Simulation summary

compound	symmetry	system	functional	result
(10-10)-oriented GaIrSc surface	P-62m, no. 189	12.1 Å thick film	DFT-r2SCAN	work function 3.5 eV
AlB3N2P2	Cm, no. 8	two-dimensional structure, thickness of 2 layers	rev-vdW-DF2	share of 589 nm light that the free film absorbs 0.386 %; share of 193 nm light that the free film absorbs 28.37 %